Calculated properties

We ran rev-vdW-DF2 on the band of the O-H stretch of OH bonded to Hf and Si (one mode per cell) at the reacting site before the step Hf-O-H* + Ti(OMe)4 → Hf-O-Ti(OMe)3* + MeOH (earlier: HfCl4 binds at O-H and loses Cl as HCl, then H2O replaces the grafted group's Cl with OH, releasing HCl (three times)) on Q³ α-cristobalite SiO₂(101) surface (4.9 SiOH nm⁻²) (1.6 nm² surface cell) and found that its mean length of the stretching bonds is 0.979 Å.